With transition-state theory on optB88-vdW//r2SCAN+rVV10, we obtain for the reaction O-H* + hexyne → O-(hexyne·H)* (hexyne = 3-hexyne) on hydroxylated m-ZrO$_{2}$($\bar{1}$11) with 4.5 bridging OH/nm² (supercell area 1.33 nm², p$_{gas}$ = 10 Pa) (remark: r2SCAN+rVV10 missed its lab check on sticking probabilities; a lower path may exist) an Arrhenius activation energy referenced to the adsorbed state at 250 °C of 1.12 eV, a log10 of the rate constant from the adsorbed state in s⁻¹ at 250 °C of 1.1, a log10 of the backward rate constant (s⁻¹) at 250 °C of 0.4 and a log10 of the gross forward rate per site in s⁻¹ at 250 °C, not corrected for the reverse reaction of -4.0.
Calculations on the gas-phase formation of Ta(SiCl$_{3}$)Cl$_{4}$ and SiCl$_{4}$ from TaCl$_{5}$ and Si$_{2}$Cl$_{6}$ by silylation with PBE0-D3(BJ)//ωB97X-D3(BJ) (remark: not checked against measurements) yield a heat of reaction ΔH at 298 K of 33.3 kJ mol⁻¹.
With RPBE//r2SCAN+rVV10, we obtain for the reaction InCl3(g) → InCl2* + Cl* (dissociative adsorption) at two bonded surface atoms (bare Si and bare Si) on otherwise H-covered Si(110) (1.25 nm² cell) (remark: not checked against measurements) an overall reaction energy, from the separated reactants to the product of -2.02 eV.
With PBEsol on HSE06 geometries, we obtain for the Zn$_{\mathrm{Ga}}$–Zn$_{\mathrm{Ga}}$ complex in indium gallium zinc oxide InGaZnO$_{4}$ (P2/m) (Ga and Zn ordered in rows, charge -1, spin 1/2, about Cs symmetry, nucleus: Zn with 4 O at 1.96 to 2.00 Å, 2.0 Å from the atom with the most spin) a quadrupole coupling constant of ⁶⁷Zn of 9.56 MHz and a net spin within the atom's Voronoi cell of 0.017 electrons.